compound	symmetry	theory	effective mass of electrons [m_0]
MgP6N12H4	Cmce	r2SCAN	0.62
CuPdF4	Pc	r2SCAN	5.70
CeTh2N4	Pbam	r2SCAN	4.80
Rb3TlO3	P21/c	r2SCAN	0.50
C28H20Br2HgN8O2	P-1	r2SCAN+rVV10	6.20
PuP5	P21/m	r2SCAN	1.50
BaSr2(PO4)2	R-3m	r2SCAN	1.20
CdReO4F	C2/m	r2SCAN	6.50